When L12 LaSn3 in Pm-3m is calculated with r2SCAN, the density is 7.43 g/cm³, the cohesive energy is 3.99 eV/atom and the states at Fermi level is 0.705 per eV per atom.